First-principles data

r2SCAN+rVV10 gives Bi2ThSe5 (P-3m1) a net moment of 0.00 μB per atom.